formula & case & method & remark & net reaction energy per atom removed [eV] \\
\hline
(0001) surface of fluorinated α-Al2O3, 10.2 F atoms/nm² & reaction Al* + 3 F* + 2 CH3OH(g) → Al vacancy + AlF(OCH3)2(g) + 2 HF(g) at a top Al atom (originally bonded to 3 F and 3 O), on a reconstructed surface, cell area 1.37 nm² & HSE06-D3(BJ)//r²SCAN+rVV10 & r2SCAN+rVV10 missed its lab check on which materials etch; the starting site has a lower form; the surface has many rebuilt forms, and lower ones may exist & 5.49 \\
AlF3 in amorphous form & reaction Al* + 3 F* + 3 HCOOH(g) → Al vacancy + Al(HCOO)3(g) + 3 HF(g) at a top Al atom (originally bonded to 5 F), A = 1.39 nm² per surface cell & r²SCAN+rVV10 & this method missed its lab check on which materials etch; one site of one small amorphous model & 4.18 \\